Simulation summary

crystal	symmetry	case	functional	electron work function [eV]
Sc3SnN2 (10-12) surface	#194	-	r²SCAN+rVV10	3.2
Nb4CoSi (101) surface	#124	no spin	r2SCAN	4.1
Ba3Pt4As4 (017) surface	#71	-	r2SCAN	3.5
BaPt2S3 (103) surface	#92	-	r2SCAN	4.6